DFT results

When Bi₆GdGe₅SbTe₁₄ in Cm is calculated with r2SCAN+rVV10 (remark: the magnetic order is undecided), the net spin moment is 0.3 μ_B/atom.